Calculated properties

Formula	Symmetry	Functional	Mean distance from As to its 9 nearest neighbours [Å]
Mg8Sb3AsN2	Amm2	r2SCAN meta-GGA	2.956
Sc$_4$Nb$_4$Bi$_3$As	Amm2, no. 38	r2SCAN meta-GGA	2.885